{"compound": "marcasite-type OsP2", "method": "GW (G0W0 from LDA)", "remark": "doubtful: the step to a band edge, which was taken from another method's bands, may not hold here", "computed E_gap [eV]": 0.63, "experimental value": "band gap = 1.2 eV (C18)"}
{"compound": "LiTlGe", "space_group": "F-43m", "method": "GGA-PBEsol", "mean atomic volume [Å³ per atom]": 22.1}
{"compound": "alpha-GeTe", "space_group": "R3m", "system": "at 4.5 GPa", "method": "GGA-PBEsol", "remark": "doubtful: the gap is so narrow that the bands may be crossed or inverted", "computed E_gap [eV]": 0.09, "experimental value": "GeTe (R3m) at ambient pressure: optical gap = 0.8 eV (crystalline, approximate absorption edge, probably Burstein-shifted above the true gap)"}
{"compound": "Mo3Ag", "space_group": "P4/mmm", "method": "LDA", "formation energy per atom [eV atom⁻¹]": 0.38}
{"compound": "TiC", "space_group": "Fm-3m", "system": "cell parameters taken from ZrC", "method": "r²SCAN", "density of states within about 0.2 eV of the Fermi energy [states/eV per atom]": 0.152, "Fermi-surface average of vF [10⁵ m/s]": 6.088, "G_VRH [GPa]": 77.46, "VRH-averaged elastic modulus E [GPa]": 172.6, "single-crystal elastic constant C11 [GPa]": 115.9, "single-crystal elastic constant C12 [GPa]": 53.88, "experimental value": "unstrained TiC (face centered cubic, Fm-3m): shear modulus = 186 GPa; unstrained TiC (fcc, Fm-3m): Young's modulus = 451 GPa"}
{"compound": "MgAgAs-type ScAuSn", "system": "pressure: 1.5 GPa", "method": "LDA", "computed E_gap [eV]": 0.19}
{"compound": "WMoCAl", "space_group": "P3m1", "system": "on the lattice of WMoCSi", "method": "r²SCAN", "phonon-induced electrical resistivity parallel to the basal plane at 300 K [micro-ohm cm]": 28.48, "phonon-induced electrical resistivity in the c direction at 300 K [micro-ohm cm]": 62.85, "λe-ph": 0.544, "electronic MFP λe (T = 300 K) [nm]": 3.672}
{"compound": "Ti2AlC MAX phase", "space_group": "P63/mmc", "system": "+0.75% biaxial strain in the (0001) plane", "method": "SevenNet-l3i5 (machine-learned potential)", "mean atomic volume [Å³ per atom]": 14.1}